Simulation summary

ωB97M-V/SMD//B3LYP-D4 predicts that the fourth transition state in the aqueous cleavage of the Ge-Si bond of Ge(SiH3)F2-SiH3 (a cluster model of SiGe) by F⁻ (3 further explicit waters, etchant at 1 mol/L, associative path; at this point: H transfer) has an intrinsic atomic orbital (IAO) charge on the Ge center of 1.44 e and an IAO atomic charge on the departing Si atom of -0.14 e.

r2SCAN+rVV10 on r2SCAN geometries predicts that amorphous Ga2O3 with one added Al atom (charge state q = +1, arithmetic mean over cells) (remark: not checked against measurements; a learned potential made the glass; charge or spin leaves the guest in some cells; a lower path may be missing) has a diffusion barrier for 10 Å of travel starting at the global-minimum site of 3.45 eV.

optB88-vdW//rev-vdW-DF2 gives the reaction Ru(C2H5)Cp(CO)2* → Ru(CH3CH)Cp(CO)2* + H* on Ru(10-15) (remark: the same calculation in rev-vdW-DF2 missed its lab check) an ETS − EIS, with the adsorbed reactant as initial state of 0.73 eV and an energy of the activated complex relative to the reactant in the gas phase of -2.61 eV.

r2SCAN+rVV10 gives a surface O atom (bonded to H and Ga, and to Mg of the adsorbate; accepting an H bond from O; 0.8 Å below the adsorbate-free surface's top heavy atom) beside the adsorbed product of the step O-Mg(C5H5)* + H2O → O-Mg(OH)* + CpH (earlier: MgCp2 binds at O-H and loses Cp as CpH) on amorphous InGaZnO4 with 6.9 OH groups/nm² (adsorbate coverage of 0.86 per nm²) (remark: one small patch, and a learned potential made the glass; the surface is metastable, as it has a lower form; the product may have lower forms) an O-H bond distance of 0.96 angstrom, an O-Ga bond distance of 1.91 angstrom, a surface–adsorbate O–Mg bond length of 2.15 angstrom and a d(H···A) of the H-bond accepted from O of 2.09 angstrom.

r2SCAN-D4//ωB97X-D3(BJ) gives the gas-phase dissociative electron attachment e⁻ + AlH(NiPr2) → AlH⁻ + NiPr2 (remark: not checked against measurements) a thermochemical threshold Eth(0 K) of 2.12 eV.

optB88-vdW//rev-vdW-DF2 predicts that the reaction MoHO2F* + H* → MoO2F* + H2* on Mo(110) (remark: this method puts whole depositions too far uphill) has a reaction energy for separately adsorbed reactants and products of 0.77 eV.

DFT (PBEsol) predicts that RP-structured Sr2TiO4 ((001) film clamped to the lattice of SrVO3, space group I4/mmm, the ideal Ruddlesden-Popper cell's axes a ≤ b) (remark: not checked against measurements) has an a of 3.811 angstrom, a b of 3.811 angstrom, a lattice constant c of 12.634 angstrom, a formula-unit volume of 91.72 Å^3 and an average bond angle at the anions bridging octahedra of 180.0 deg.

DFT (r2SCAN) predicts that layered hexagonal (held flat) AlN with Si on 12.5% of the cation sites and compensating vacancies on 4.17% of the cation sites (stress-free, one quasi-random Al40Si6N48 cell) (remark: the same calculation in HSE06 missed its lab check) has a calculated band gap (counting any defect levels) of 3.8 eV.

r2SCAN+rVV10 predicts that the reaction SiHCl(g) → SiHCl* (addition to dangling bonds; the Si atom bridges the two sites) at an atom of a step's edge and the lower terrace's nearest (bare C and bare Si) on otherwise H-terminated 4H-SiC(0001) with bilayer steps (2.62 nm² surface cell) (remark: this method missed its lab check on barriers; no saddle was found) has an energy barrier measured from the start of the path of 0.00 eV.

r2SCAN on r2SCAN+rVV10 geometries predicts that the reaction Si-O + H2 → Si-H + H-O of one molecule with one Si-O bond in amorphous silicon oxycarbide with 9% C and no H (modelled as Si42C10O64) (at one 1.67 Å bond picked for a low transition state, with the attacked Si bonded to 4 O, and the leaving O to 2 Si at an angle of 158° to the bond) (remark: barely checked against measurements; the glass is a bond-switching model; probably about 0.2 eV too low, to judge by coupled cluster on molecules) has a transition-state energy relative to the gas-phase molecule and pristine glass of 1.56 eV and a reaction barrier measured from the molecule's most stable state beside the bond of 1.60 eV.

ωB97M-V//PBE0-D3(BJ) gives the gas-phase reaction Ta(NtBu)(NMe2)3 + NH3 → Ta(NtBu)(NH2)(NMe2)2 + HNMe2 (remark: not checked against measurements; the barrier from the reactants' complex may be much higher) a ΔH^‡ at 298 K for one step, referenced to isolated reactants of 30.9 kJ/mol, an apparent Gibbs free energy barrier of the single step at 298 K and 1 bar, relative to infinitely separated reactants of 77 kJ/mol, an apparent Gibbs free energy barrier of the single step at 500 K and 1 bar, relative to infinitely separated reactants of 108 kJ/mol and an apparent Gibbs free energy barrier of the single step at 700 K and 1 bar, relative to infinitely separated reactants of 138 kJ/mol.

harmonic transition-state theory on r2SCAN+rVV10//rev-vdW-DF2 predicts that SiH3Cl(a) → SiH3(a) + Cl(a) on NiSi(111)-Ni/Si (remark: the same calculation in rev-vdW-DF2 missed its lab check on barriers; a lower path, on which other bonds change too, may exist) has a log10(kf/s⁻¹) at 200 °C of 7.2, a log10(kf/s⁻¹) at 300 °C of 8.0, a log10(kf/s⁻¹) at 400 °C of 8.6, a log10 of the reverse rate constant in s⁻¹ at 300 °C, per site at unit coverages of -4.8 and a log10 of the probability of reaction per surface impingement from the gas at 300 °C of -3.9.